DFT results

formula, space group, system, functional, result
Mg3CdTe4, P-43m, Li_{Mg}, r2SCAN+rVV10 with HSE06 band edges, transition level above valence band (0/-1) 0.58 eV; transition level below conduction band (0/-1) 2.18 eV
LiNb3O8, P21/c, "neutral V_{O}, lattice site 4e, (x, y, z) = (0.15, 0.07, 0.45), at the O-rich chemical potential", DFT (r2SCAN), formation energy 5.55 eV
NiAs-type BaO, -, V_{Ba}, r2SCAN with HSE06 band edges, emission width at 300 K (electron capture at charge -1) 0.46 eV
Na5Al3F14, P4/mnc, "(001) surface, ending in half a plane of Na over F, from the bulk band edges", DFT (r2SCAN), electron affinity -1.29 eV